Simulation summary

vacancy-compensated Cd-doped Pca2₁ ZrO2, Cd on 6.25% of cation sites and vacancies on 3.12% of O sites (0 GPa, one Zr30Cd2O62 quasirandom supercell, spatially uniform +P to −P switching, tetragonal pathway) was studied in LDA (remark: the same calculation in r2SCAN+rVV10 missed its lab check; real films switch at far lower fields), where its intrinsic coercive field from max. dE/dP along the path, forward switching equals 6.8 MV/cm and its backward intrinsic coercive field (maximum-slope estimate from the switching path) equals 5.6 MV/cm.